Relaxed structures from a DFT study of Ru on Te's site in free-standing monolayer 2H-MoTe2

They can include metastable forms and reference structures, such as a clean host or a free molecule. Learned potentials proposed many of the starting structures, and made any amorphous part.

A slab (Mo36RuTe71, charge +2), relaxed in rev-vdW-DF2:
108
Lattice="21.2289 0 0 -10.6145 18.3848 0 0 0 20" pbc="T T F"
Te -1.817 5.291 8.031
Te -8.713 17.231 8.038
Te 17.618 2.049 8.205
Te 8.814 17.295 8.206
Te 3.501 2.027 8.27
Te 7.062 2.046 8.318
Te 10.601 2.053 8.344
Te 14.149 2.076 8.339
Te 1.737 5.083 8.27
Te 8.81 5.097 8.34
Te 12.345 5.108 8.32
Te 15.888 5.145 8.271
Te 7.05 8.145 8.34
Te -3.566 8.241 8.263
Te 0.013 8.199 8.314
Te 3.534 8.157 8.317
Te 10.578 8.15 8.324
Te 14.12 8.179 8.296
Te -5.296 11.242 8.291
Te 5.309 11.218 8.343
Te 8.827 11.202 8.321
Te 12.374 11.203 8.295
Te -1.746 11.266 8.293
Te 1.794 11.252 8.325
Te -7.029 14.24 8.263
Te -3.5 14.304 8.293
Te 0.035 14.32 8.331
Te 3.572 14.311 8.343
Te 7.101 14.278 8.337
Te 10.63 14.252 8.274
Te -5.278 17.361 8.315
Te -1.742 17.377 8.326
Te 1.797 17.387 8.343
Te 5.328 17.375 8.313
Te 5.262 5.081 8.358
Te -0.086 1.995 8.459
Mo -1.964 3.405 9.908
Mo 10.803 18.054 9.913
Mo -0.096 6.062 10.047
Mo -3.52 6.157 10.041
Mo -8.808 15.321 10.042
Mo -7.181 18.337 10.049
Mo 7.092 0.016 10.13
Mo 14.209 0.023 10.145
Mo 17.723 0.018 10.112
Mo 1.724 3.041 10.063
Mo 5.249 2.994 10.131
Mo 12.375 3.083 10.148
Mo 15.986 3.125 10.091
Mo 3.448 6.113 10.131
Mo 10.589 6.12 10.147
Mo 14.135 6.138 10.11
Mo -1.79 9.215 10.092
Mo 1.792 9.199 10.13
Mo 8.825 9.174 10.147
Mo 12.358 9.178 10.122
Mo 15.9 9.202 10.102
Mo 7.088 12.24 10.148
Mo 10.616 12.235 10.111
Mo 14.15 12.232 10.102
Mo -3.524 12.264 10.109
Mo 0.015 12.263 10.13
Mo -5.298 15.29 10.093
Mo -1.756 15.33 10.131
Mo 1.805 15.342 10.149
Mo 8.922 15.344 10.093
Mo 5.356 15.356 10.144
Mo 10.632 0.013 10.152
Mo 8.813 3.06 10.155
Mo 7.045 6.111 10.156
Mo 5.288 9.166 10.155
Mo 3.557 12.265 10.151
Ru -0.821 1.578 11.024
Te 3.402 1.98 11.903
Te 14.206 2.093 11.924
Te 17.806 2.088 11.931
Te 1.646 5.022 11.903
Te -1.808 5.144 11.933
Te 5.234 5.065 11.927
Te 15.947 5.163 11.89
Te -0.02 8.139 11.87
Te -3.548 8.183 11.896
Te 14.141 8.18 11.928
Te -5.302 11.238 11.918
Te -1.766 11.237 11.927
Te 12.386 11.221 11.928
Te -7.07 14.283 11.897
Te -3.534 14.301 11.928
Te 0.018 14.31 11.943
Te 7.143 14.318 11.926
Te 10.674 14.293 11.888
Te -8.832 17.311 11.93
Te -5.345 17.362 11.871
Te 8.944 17.438 11.93
Te 7.034 2.03 11.964
Te 10.607 2.053 11.963
Te 8.817 5.098 11.969
Te 12.377 5.124 11.954
Te 3.506 8.141 11.963
Te 7.054 8.151 11.969
Te 10.599 8.163 11.955
Te 1.773 11.237 11.951
Te 5.312 11.223 11.963
Te 8.857 11.221 11.954
Te 3.58 14.316 11.957
Te -1.765 17.366 11.951
Te 1.805 17.391 11.957
Te 5.357 17.391 11.959

A slab (Mo36RuTe71, charge +1, net moment 3 μB), relaxed in rev-vdW-DF2:
108
Lattice="21.2289 0 0 -10.6145 18.3848 0 0 0 20" pbc="T T F"
Te 3.571 2.042 8.127
Te 17.656 2.042 8.126
Te -1.787 5.137 8.126
Te 1.784 5.136 8.127
Te -8.827 17.334 8.126
Te 8.828 17.334 8.126
Te 7.093 2.043 8.221
Te 14.134 2.043 8.22
Te 8.847 5.108 8.234
Te 12.379 5.108 8.234
Te -3.548 8.185 8.22
Te 3.547 8.185 8.221
Te 7.079 8.173 8.234
Te 14.149 8.172 8.234
Te -1.768 11.236 8.236
Te 1.77 11.237 8.236
Te 8.845 11.231 8.234
Te 12.385 11.231 8.233
Te -7.067 14.283 8.22
Te -3.535 14.298 8.236
Te 3.537 14.298 8.236
Te 7.069 14.283 8.22
Te -1.767 17.362 8.236
Te 1.768 17.362 8.236
Te -0.001 2.042 8.284
Te 10.613 2.042 8.262
Te 5.301 5.104 8.265
Te 15.925 5.103 8.265
Te 0 8.159 8.276
Te 10.614 8.17 8.256
Te -5.306 11.234 8.261
Te 5.308 11.235 8.262
Te 0.001 14.299 8.265
Te 10.616 14.304 8.265
Te -5.317 17.369 8.276
Te 5.318 17.369 8.276
Mo 7.097 0.026 10.049
Mo 14.133 0.026 10.049
Mo 3.441 0.055 10.011
Mo 17.789 0.056 10.011
Mo 5.289 3.005 10.029
Mo 15.938 3.005 10.028
Mo 1.902 3.14 9.956
Mo 19.324 3.142 9.955
Mo -0.002 6.016 10.011
Mo -3.48 6.142 10.028
Mo 3.477 6.142 10.029
Mo 7.092 6.138 10.049
Mo 14.134 6.138 10.049
Mo -1.803 9.196 10.049
Mo 1.802 9.196 10.049
Mo 10.615 12.236 10.048
Mo -5.319 15.289 10.049
Mo 5.321 15.29 10.049
Mo -8.802 15.364 10.028
Mo 8.804 15.365 10.028
Mo 10.615 18.229 9.955
Mo 8.826 3.075 10.055
Mo 12.401 3.075 10.055
Mo 10.613 6.114 10.055
Mo 5.307 9.171 10.055
Mo 8.833 9.199 10.055
Mo 12.395 9.199 10.055
Mo 15.921 9.17 10.054
Mo 0.001 12.234 10.058
Mo -3.522 12.265 10.057
Mo 3.524 12.265 10.057
Mo 7.096 12.267 10.054
Mo 14.135 12.266 10.054
Mo -1.787 15.331 10.058
Mo 1.789 15.331 10.058
Mo 0 18.367 10.057
Ru -0.002 2.041 11.194
Te 5.286 5.095 11.81
Te 15.94 5.095 11.809
Te -0.001 8.123 11.802
Te 10.616 14.322 11.809
Te -5.348 17.386 11.802
Te 5.349 17.387 11.802
Te 3.486 2.046 11.862
Te 7.063 2.047 11.871
Te 10.613 2.045 11.851
Te 14.164 2.047 11.871
Te 17.741 2.046 11.862
Te -1.748 5.061 11.862
Te 1.745 5.06 11.862
Te 8.841 5.109 11.874
Te 12.385 5.109 11.873
Te -3.537 8.157 11.871
Te 3.536 8.157 11.871
Te 7.076 8.167 11.873
Te 10.614 8.171 11.855
Te 14.152 8.167 11.873
Te -5.309 11.233 11.85
Te -1.768 11.226 11.874
Te 1.77 11.226 11.874
Te 5.31 11.234 11.851
Te 8.849 11.237 11.873
Te 12.381 11.236 11.873
Te -7.086 14.307 11.871
Te -3.544 14.303 11.874
Te 0.001 14.299 11.851
Te 3.547 14.303 11.874
Te 7.088 14.307 11.871
Te -8.874 17.405 11.862
Te -1.776 17.367 11.874
Te 1.777 17.367 11.874
Te 8.875 17.406 11.862

A slab (Mo36RuTe71), relaxed in rev-vdW-DF2:
108
Lattice="21.2289 0 0 -10.6145 18.3848 0 0 0 20" pbc="T T F"
Te -0.064 2.006 8.119
Te -1.8 5.249 8.052
Te -8.737 17.265 8.051
Te 17.673 2.034 8.233
Te 15.903 5.118 8.246
Te -3.55 8.22 8.246
Te -7.04 14.265 8.246
Te 10.615 14.278 8.246
Te 8.829 17.353 8.233
Te 3.46 2.038 8.267
Te 7.047 2.047 8.297
Te 10.602 2.05 8.317
Te 14.161 2.059 8.319
Te 1.726 5.042 8.267
Te 5.259 5.08 8.314
Te 8.811 5.096 8.315
Te 12.357 5.102 8.298
Te 3.527 8.143 8.297
Te 7.049 8.147 8.315
Te 0.015 8.199 8.262
Te 10.585 8.154 8.296
Te 14.134 8.174 8.271
Te -5.294 11.243 8.26
Te 1.792 11.249 8.299
Te 5.307 11.222 8.317
Te 8.828 11.215 8.298
Te 12.377 11.218 8.271
Te -1.746 11.264 8.266
Te -3.502 14.305 8.265
Te 0.035 14.319 8.302
Te 3.569 14.315 8.322
Te 7.095 14.299 8.32
Te -5.275 17.362 8.262
Te -1.745 17.376 8.299
Te 1.798 17.383 8.322
Te 5.339 17.382 8.319
Mo -1.802 3.277 9.903
Mo -10.445 18.249 9.902
Mo 1.589 2.96 10.037
Mo -3.534 6.142 10.017
Mo -0.068 6.108 10.019
Mo -8.831 15.318 10.017
Mo -7.128 18.335 10.019
Mo 7.08 0.006 10.096
Mo 10.628 0.009 10.123
Mo 14.193 0.014 10.131
Mo 17.725 0.02 10.136
Mo 5.239 3.021 10.1
Mo 8.813 3.056 10.123
Mo 12.38 3.074 10.12
Mo 15.976 3.108 10.079
Mo 3.467 6.091 10.1
Mo 7.036 6.106 10.125
Mo 10.593 6.121 10.115
Mo 14.149 6.133 10.081
Mo -5.317 9.206 10.07
Mo -1.768 9.215 10.061
Mo 1.776 9.193 10.096
Mo 5.284 9.169 10.124
Mo 8.828 9.178 10.115
Mo 12.367 9.183 10.089
Mo 7.083 12.249 10.12
Mo 14.159 12.241 10.07
Mo -3.525 12.264 10.077
Mo 0.012 12.267 10.1
Mo 3.553 12.264 10.124
Mo 10.617 12.252 10.081
Mo -5.287 15.31 10.061
Mo -1.754 15.326 10.1
Mo 1.796 15.337 10.126
Mo 5.34 15.349 10.131
Mo 8.911 15.346 10.079
Ru -0.723 1.623 11.178
Te 3.365 1.985 11.854
Te 7.018 2.03 11.92
Te 10.605 2.052 11.93
Te 14.202 2.085 11.907
Te 17.792 2.099 11.926
Te 1.633 4.986 11.854
Te -1.775 5.119 11.867
Te 5.232 5.064 11.912
Te 8.817 5.098 11.931
Te 12.387 5.121 11.916
Te 15.951 5.15 11.875
Te -0.017 8.143 11.856
Te 3.498 8.127 11.92
Te -3.536 8.171 11.855
Te 7.054 8.151 11.931
Te 10.607 8.167 11.918
Te 14.153 8.178 11.889
Te -5.299 11.24 11.885
Te -1.766 11.236 11.894
Te 1.769 11.23 11.915
Te 5.31 11.223 11.93
Te 8.859 11.232 11.916
Te 12.39 11.232 11.889
Te -7.075 14.302 11.855
Te -3.536 14.301 11.894
Te 0.011 14.306 11.916
Te 3.566 14.309 11.935
Te 7.138 14.322 11.907
Te 10.666 14.304 11.876
Te -8.837 17.352 11.867
Te -5.34 17.363 11.856
Te -1.773 17.366 11.915
Te 1.791 17.383 11.935
Te 5.342 17.384 11.949
Te 8.944 17.424 11.926

A slab (Mo36RuTe71, charge -1, net moment 1 μB), relaxed in rev-vdW-DF2:
108
Lattice="21.2289 0 0 -10.6145 18.3848 0 0 0 20" pbc="T T F"
Te -0.071 2.001 8.142
Te -1.798 5.264 8.053
Te -8.722 17.26 8.053
Te 17.667 2.036 8.241
Te -3.548 8.236 8.234
Te -7.024 14.258 8.234
Te 8.828 17.348 8.242
Te 3.463 2.04 8.263
Te 7.047 2.046 8.3
Te 10.603 2.047 8.329
Te 14.155 2.049 8.317
Te 1.729 5.043 8.263
Te 5.26 5.08 8.322
Te 8.812 5.096 8.32
Te 12.361 5.099 8.303
Te 15.914 5.11 8.273
Te 3.526 8.144 8.3
Te 7.05 8.148 8.32
Te 0.015 8.203 8.269
Te 10.589 8.156 8.307
Te 14.139 8.174 8.272
Te -5.29 11.245 8.267
Te 1.79 11.25 8.3
Te 5.305 11.223 8.329
Te 8.828 11.22 8.303
Te 12.379 11.222 8.272
Te -1.743 11.267 8.265
Te -3.497 14.305 8.265
Te 0.033 14.318 8.308
Te 3.562 14.312 8.326
Te 7.083 14.299 8.318
Te 10.613 14.291 8.273
Te -5.272 17.36 8.269
Te -1.746 17.374 8.3
Te 1.792 17.377 8.326
Te 5.33 17.377 8.332
Mo -1.807 3.288 9.903
Mo -10.437 18.24 9.903
Mo 1.603 2.968 10.036
Mo -0.059 6.109 10.019
Mo -3.513 6.187 10.017
Mo -8.782 15.313 10.017
Mo -7.121 18.343 10.019
Mo 7.087 0.004 10.099
Mo 10.622 -0.001 10.128
Mo 14.173 0.012 10.137
Mo 17.712 0.013 10.141
Mo 5.24 3.017 10.102
Mo 8.809 3.058 10.128
Mo 12.386 3.071 10.125
Mo 15.958 3.074 10.087
Mo 3.464 6.093 10.102
Mo 7.04 6.107 10.129
Mo 10.595 6.117 10.12
Mo 14.143 6.14 10.084
Mo -5.31 9.205 10.071
Mo -1.777 9.225 10.062
Mo 1.778 9.2 10.099
Mo 5.283 9.165 10.128
Mo 8.825 9.182 10.119
Mo 12.378 9.189 10.091
Mo -7.067 12.248 10.071
Mo 10.62 12.243 10.084
Mo -3.516 12.269 10.079
Mo 0.012 12.264 10.103
Mo 3.542 12.264 10.128
Mo 7.083 12.256 10.125
Mo -5.283 15.298 10.062
Mo -1.756 15.327 10.103
Mo 1.791 15.333 10.131
Mo 5.327 15.333 10.137
Mo 8.873 15.348 10.087
Ru -0.76 1.602 11.156
Te 3.361 1.985 11.857
Te 7.017 2.028 11.923
Te 10.605 2.049 11.928
Te 14.196 2.074 11.922
Te 17.793 2.099 11.931
Te 1.631 4.982 11.857
Te -1.777 5.132 11.861
Te 5.231 5.063 11.911
Te 8.818 5.098 11.935
Te 12.392 5.12 11.919
Te 15.962 5.146 11.855
Te -0.019 8.145 11.851
Te 3.495 8.126 11.923
Te -3.533 8.186 11.868
Te 7.055 8.152 11.935
Te 10.612 8.17 11.914
Te 14.159 8.18 11.892
Te -5.296 11.241 11.881
Te -1.765 11.238 11.897
Te 1.766 11.229 11.922
Te 5.308 11.224 11.928
Te 8.861 11.237 11.919
Te 12.394 11.237 11.892
Te -7.061 14.296 11.868
Te -3.533 14.301 11.897
Te 0.007 14.303 11.918
Te 3.557 14.305 11.942
Te 7.125 14.322 11.922
Te 10.668 14.316 11.855
Te -8.826 17.343 11.861
Te -5.338 17.36 11.851
Te -1.776 17.363 11.922
Te 1.784 17.377 11.942
Te 5.334 17.379 11.947
Te 8.943 17.425 11.931

A slab (Mo36RuTe71, charge -2), relaxed in rev-vdW-DF2:
108
Lattice="21.2289 0 0 -10.6145 18.3848 0 0 0 20" pbc="T T F"
Te -1.794 5.273 8.049
Te -8.713 17.259 8.048
Te -0.072 2.001 8.149
Te 17.661 2.026 8.243
Te -3.545 8.249 8.228
Te -7.012 14.254 8.228
Te 8.815 17.346 8.242
Te 3.47 2.039 8.26
Te 7.049 2.044 8.306
Te 10.603 2.045 8.345
Te 14.15 2.039 8.321
Te 1.732 5.05 8.26
Te 5.262 5.081 8.334
Te 8.816 5.097 8.329
Te 12.366 5.097 8.312
Te 15.931 5.1 8.304
Te 3.526 8.146 8.306
Te 0.012 8.205 8.282
Te 7.053 8.15 8.329
Te 10.594 8.159 8.323
Te 14.145 8.172 8.28
Te -5.289 11.246 8.284
Te 1.786 11.249 8.307
Te 5.304 11.224 8.345
Te 8.828 11.225 8.312
Te 12.381 11.227 8.28
Te -1.743 11.271 8.269
Te -3.494 14.304 8.269
Te 0.028 14.315 8.317
Te 3.551 14.306 8.333
Te 7.072 14.299 8.321
Te 10.613 14.31 8.304
Te -5.272 17.357 8.281
Te -1.749 17.371 8.306
Te 1.781 17.371 8.333
Te 5.311 17.366 8.339
Mo -1.815 3.294 9.896
Mo -10.438 18.23 9.894
Mo 1.621 2.978 10.033
Mo -0.055 6.103 10.022
Mo -3.483 6.221 10.02
Mo -8.737 15.322 10.019
Mo -7.126 18.35 10.021
Mo 7.091 0.005 10.105
Mo 14.155 0.004 10.145
Mo 17.689 -0.001 10.14
Mo 5.243 3.013 10.107
Mo 15.952 3.037 10.096
Mo 8.805 3.059 10.137
Mo 12.392 3.069 10.134
Mo 3.461 6.099 10.107
Mo 7.045 6.11 10.138
Mo 10.599 6.114 10.129
Mo 14.141 6.144 10.092
Mo -5.303 9.198 10.079
Mo -1.787 9.235 10.068
Mo 1.781 9.203 10.106
Mo 5.283 9.16 10.137
Mo 8.825 9.186 10.129
Mo 12.389 9.195 10.1
Mo 10.622 12.239 10.092
Mo -7.069 12.257 10.079
Mo -3.508 12.274 10.087
Mo 0.008 12.262 10.111
Mo 3.53 12.262 10.137
Mo 7.084 12.261 10.134
Mo -5.279 15.284 10.067
Mo -1.76 15.325 10.111
Mo 1.782 15.328 10.14
Mo 5.312 15.321 10.145
Mo 8.837 15.361 10.096
Mo 0.001 18.375 10.137
Ru -0.774 1.594 11.124
Te 15.981 5.136 11.837
Te -0.022 8.142 11.848
Te 10.669 14.336 11.837
Te -5.344 17.358 11.848
Te 3.357 1.987 11.861
Te 7.014 2.027 11.931
Te 10.604 2.047 11.931
Te 14.192 2.062 11.936
Te 17.798 2.083 11.932
Te 1.63 4.978 11.861
Te -1.771 5.123 11.864
Te 5.228 5.061 11.912
Te 8.82 5.099 11.944
Te 12.399 5.118 11.928
Te 3.493 8.125 11.931
Te -3.527 8.192 11.886
Te 7.057 8.153 11.944
Te 10.618 8.173 11.918
Te 14.165 8.178 11.902
Te -5.295 11.242 11.881
Te -1.765 11.24 11.908
Te 1.761 11.227 11.931
Te 5.306 11.224 11.931
Te 8.863 11.243 11.928
Te 12.395 11.243 11.901
Te -7.052 14.298 11.886
Te -3.532 14.3 11.908
Te 0.001 14.3 11.926
Te 7.113 14.324 11.935
Te -8.833 17.354 11.863
Te -1.781 17.36 11.931
Te 5.322 17.372 11.949
Te 8.934 17.437 11.931
Te 3.547 14.301 11.952
Te 1.775 17.371 11.952
